Calculated properties

When the (11-20) Sc2Pd3Sn2 surface (R3m) (9.1 Å thick film) is calculated with HISS, the calculated band gap is 0.00 eV.

We ran DFT (PBEsol) on HfNiSiGe (Pm) and found that its density of states within about 0.4 eV of the Fermi level is 0.274 states/eV per atom and its energy of mixing from HfNiSi2 and HfNiGe2 in the Cmcm structure is 21.16 meV/atom.

We ran HSEsol on Zr3B4 (Immm) and found that its density of states within about 0.2 eV of the Fermi level is 0.330 states/eV per atom.

When Ru substituting for Li in LiNbO2 (P63/mmc) (1 in 8) is calculated with DFT-LDA, the calculated widest gap near the Fermi level is 0.516 eV and the calculated gap between filled and empty levels is 0.000 eV.